First-principles data

Formula, Symmetry, Case, Theory, Remark, Result
clean TiN (100) facet, -, "dicarbonyl(cyclopentadienyl)cobalt adsorbed, surface cell area 1.16 nm²", r2SCAN+rVV10, not checked against measurements; the adsorbed molecule has a nearly broken bond, molecular adsorption energy (negative if bound) -2.20 eV
gaseous PbMe2, -, name: dimethyllead, PBE0-D3(BJ)//ωB97X-D3(BJ), not checked against measurements, vertical ionization energy 7.91 eV; adiabatic ionization energy 7.60 eV; vertical electron affinity 0.58 eV; adiabatic electron affinity 0.68 eV; anion vertical detachment energy 0.69 eV
"initially clean RuO₂(110) with 0.9 nm⁻² of O replaced, each by 2 Cl", -, 1.18 nm² supercell, r2SCAN+rVV10, from a provisional projection, mean Cl-Ru ICOHP (added Cl bonded to 2 Ru) -2.72 eV; mean Cl-Ru bond order ICOBI (added Cl bonded to 2 Ru) 0.42
4H-SiC, "P6₃mc, no. 186", "pair made of the Si vacancy and F at the C position (VSi–FC), 4H polytype, Si(h) and C(k) sites, q = -2, S = 1/2, ~C1", HSE, -, net spin on all the C atoms 0.94 electrons; net spin on all the F atoms 0.01 electrons; net spin on all the Si atoms 0.05 electrons